First-principles data

Within HSE, LiCu2AsS4 [I-4] is found to have a net magnetic moment of 0.0 μB/atom.

Within r2SCAN+rVV10, orthorhombic KBaInP2 [Pbcm] is found to have a volume of 31 Å³/atom.

The (110) surface of SrInNb2O6 [Fm-3m] was studied in r²SCAN, where its work function equals 3.2 eV.

Within r²SCAN, monoclinic HfInB [C2/m] (no spin) is found to have a volume of 16 Å³/atom.

Within r2SCAN+rVV10, harmonic, rhombohedral Ca5Cu2Ga2As4S2 [R-3m] is found to have a lowest optical phonon at Γ (negative if imaginary) by r2SCAN of 43 cm⁻¹, a highest phonon at Γ without the LO shift by r2SCAN of 308 cm⁻¹, a lowest phonon among the waves that double the cell (negative if imaginary) by r2SCAN of 23 cm⁻¹, a most imaginary phonon (negative, or 0 if there is none) by r2SCAN of 0 cm⁻¹, a top of the phonon spectrum by r2SCAN of 311 cm⁻¹ and a mean phonon frequency by r2SCAN of 172 cm⁻¹.

β-CdUO4 was studied in r²SCAN, where its mean surface energy of the equilibrium shape equals 0.68 J/m², its share of the equilibrium shape on its main form of face equals 46 %, its flatness of the equilibrium shape equals 2.01, its elongation of the equilibrium shape equals 1.01, its sphericity of the equilibrium shape equals 0.84 and its formation energy of a 5 nm particle equals -2.571 eV per atom.

Within r2SCAN+rVV10, the (11-3) surface of BaCuN [C2/c] is found to have a surface energy of 1.0 J/m2.

Within r²SCAN, the (101) surface of CoAlSi [Pnma] (no spin) is found to have a surface energy of 1.0 J/m2.

Within r²SCAN, cubic Fe2ZrGa [Fm-3m] is found to have a volume of 15 Å³/atom.

Within r2SCAN+rVV10, the cubic Os2VGe (331) surface [Fm-3m] is found to have a work function of 4.5 eV.

The (130) surface of NiAl3 [Cmcm] (no spin) was studied in r²SCAN, where its work function equals 4.2 eV.

the trigonal Be3TeSe2 (01-14) surface [P3m1] was studied in r2SCAN+rVV10, where its surface energy equals 0.6 J/m2.